First-principles data

CdSSeTe2Zn3 (Cm) was studied in PBE+D3(BJ), where its hole effective mass mh* harmonically averaged over directions equals 0.202 m0 and its E_mix (ref. CdZn3Se2Te2 and CdZn3S2Te2, both Cmm2) equals 0.313 meV/atom.
r-BN was studied in DFT (LDA), where its hole effective mass mh* harmonically averaged over directions equals 0.879 m0.